Q: What does r2SCAN+rVV10 give for the reaction Al-N + HF → Al-F + H-N of one molecule with one Al-N bond in amorphous AlN (at one 1.99 Å bond picked as typical, with the attacked Al bonded to 4 N, and the leaving N to 4 Al at angles of 102°, 103° and 126° to the bond, in the product) (remark: a learned potential made the glass; other bonds change too; the molecule falls apart with no barrier)?
A: The distance from the attacked Al to the leaving N is 3.29 Å, the distance from the attacked Al to the molecule's F is 1.77 Å, the distance from the molecule's F to the transferred H is 3.17 Å and the distance from the leaving N to the transferred H is 1.03 Å.